## BiLa₅S₄ (I4/mmm, tetragonal)
r2SCAN+rVV10 results
unscreened Drude ħω_p: 4.30 eV
smallest eigenvalue of the unscreened plasma frequency tensor: 3.94 eV
lowest plasmon energy ħω_pl: 11.17 eV
solar absorptivity of the opaque material: 52 %
daylight transmission at 10 nm thickness: 64 %
width of the photon-energy range with hyperbolic dispersion: 0.00 eV

## Y3Mg3PdCuAg (P-6)
DFT-r2SCAN results
unscreened Drude ħω_p: 3.75 eV
smallest eigenvalue of the unscreened plasma frequency tensor: 2.95 eV
lowest plasmon energy ħω_pl: 11.54 eV
Q_LSP (−ε′/ε″) at 633 nm: 0.60
solar absorptivity of the opaque material: 34 %
daylight transmission at 10 nm thickness: 31 %

## CaLaNi₄Si₂ (P6̄m2, hexagonal)
DFT-r2SCAN results
unscreened Drude ħω_p: 5.21 eV
smallest eigenvalue of the unscreened plasma frequency tensor: 1.96 eV
lowest plasmon energy ħω_pl: 13.63 eV
Q_LSP (−ε′/ε″) at 633 nm: 0.21
solar absorptivity of the opaque material: 40 %
daylight transmission at 10 nm thickness: 36 %

## Ni₂Rh₃Y (P6/mmm, hexagonal)
DFT-r2SCAN results
unscreened Drude ħω_p: 5.03 eV
smallest eigenvalue of the unscreened plasma frequency tensor: 4.71 eV
lowest plasmon energy ħω_pl: 9.55 eV
Q_LSP (−ε′/ε″) at 633 nm: 0.50
solar absorptivity of the opaque material: 29 %
daylight transmission at 10 nm thickness: 17 %

## Ba₂InPt₄Sb₃ (P4̄m2, tetragonal)
DFT-r2SCAN results
unscreened Drude ħω_p: 4.17 eV
smallest eigenvalue of the unscreened plasma frequency tensor: 3.16 eV
lowest plasmon energy ħω_pl: 12.03 eV
Q_LSP (−ε′/ε″) at 633 nm: 0.18
solar absorptivity of the opaque material: 44 %
daylight transmission at 10 nm thickness: 35 %

## La₃S₃Se (R3̄, rhombohedral)
r2SCAN+rVV10 results
unscreened Drude ħω_p: 1.99 eV
smallest eigenvalue of the unscreened plasma frequency tensor: 1.80 eV
lowest plasmon energy ħω_pl: 1.29 eV
extent of the optically clear region above the plasmon energy: 0.00 eV
solar absorptivity of the opaque material: 77 %
daylight transmission at 10 nm thickness: 81 %

## Ge₂Ru₂Sc (I4/mmm, tetragonal)
DFT-r2SCAN results
unscreened Drude ħω_p: 4.27 eV
smallest eigenvalue of the unscreened plasma frequency tensor: 3.79 eV
lowest plasmon energy ħω_pl: 17.95 eV
solar absorptivity of the opaque material: 49 %
daylight transmission at 10 nm thickness: 30 %
width of the photon-energy range with hyperbolic dispersion: 0.00 eV

## Se₂SnTeY₄ (P2/m, monoclinic)
r2SCAN+rVV10 results
unscreened Drude ħω_p: 3.74 eV
smallest eigenvalue of the unscreened plasma frequency tensor: 3.51 eV
lowest plasmon energy ħω_pl: 15.98 eV
solar absorptivity of the opaque material: 57 %
daylight transmission at 10 nm thickness: 46 %
width of the photon-energy range with hyperbolic dispersion: 0.00 eV

## Sn3Bi (Fm-3m)
r2SCAN+rVV10 results
unscreened Drude ħω_p: 10.65 eV
lowest plasmon energy ħω_pl: 13.78 eV
Q_LSP (−ε′/ε″) at 633 nm: 1.3
solar absorptivity of the opaque material: 13 %
daylight transmission at 10 nm thickness: 11 %
absorptive part ε2 of the interband dielectric function averaged from 800 to 2500 nm: 41

## LiMg₂Tl (Fm3̄m, cubic)
DFT-r2SCAN results
unscreened Drude ħω_p: 4.07 eV
lowest plasmon energy ħω_pl: 10.85 eV
solar absorptivity of the opaque material: 34 %
daylight transmission at 10 nm thickness: 6 %
absorptive part ε2 of the interband dielectric function averaged from 800 to 2500 nm: 25

## La4SnPTe2 (P2/m)
r2SCAN+rVV10 results
unscreened Drude ħω_p: 2.96 eV
smallest eigenvalue of the unscreened plasma frequency tensor: 2.83 eV
lowest plasmon energy ħω_pl: 13.83 eV
solar absorptivity of the opaque material: 66 %
daylight transmission at 10 nm thickness: 47 %
width of the photon-energy range with hyperbolic dispersion: 0.00 eV

## La2CuZn16 (R3m)
DFT-r2SCAN results
unscreened Drude ħω_p: 3.73 eV
lowest plasmon energy ħω_pl: 12.41 eV
Q_LSP (−ε′/ε″) at 633 nm: 0.14
solar absorptivity of the opaque material: 33 %
daylight transmission at 10 nm thickness: 13 %
width of the photon-energy range with hyperbolic dispersion: 0.00 eV

## AsPd₂Y₅ (I4/mcm, tetragonal)
DFT-r2SCAN results
unscreened Drude ħω_p: 1.94 eV
smallest eigenvalue of the unscreened plasma frequency tensor: 1.89 eV
lowest plasmon energy ħω_pl: 13.12 eV
Q_LSP (−ε′/ε″) at 633 nm: 0.35
solar absorptivity of the opaque material: 46 %
daylight transmission at 10 nm thickness: 41 %

## Fe2RhPd3 (Cmmm)
DFT-r2SCAN results
unscreened Drude ħω_p: 5.27 eV
smallest eigenvalue of the unscreened plasma frequency tensor: 5.03 eV
Q_LSP (−ε′/ε″) at 633 nm: 0.31
solar absorptivity of the opaque material: 33 %
daylight transmission at 10 nm thickness: 15 %
width of the photon-energy range with hyperbolic dispersion: 0.00 eV

## InCrSe2 (R3m)
DFT-r2SCAN results
unscreened Drude ħω_p: 1.76 eV
smallest eigenvalue of the unscreened plasma frequency tensor: 1.70 eV
lowest plasmon energy ħω_pl: 16.85 eV
onset of interband transitions: 0.49 eV
solar absorptivity of the opaque material: 59 %
daylight transmission at 10 nm thickness: 30 %

## Mg₂Rh₃Sb (P3̄m1, trigonal)
DFT-r2SCAN results
unscreened Drude ħω_p: 4.04 eV
smallest eigenvalue of the unscreened plasma frequency tensor: 3.95 eV
lowest plasmon energy ħω_pl: 18.07 eV
solar absorptivity of the opaque material: 47 %
daylight transmission at 10 nm thickness: 26 %
width of the photon-energy range with hyperbolic dispersion: 0.00 eV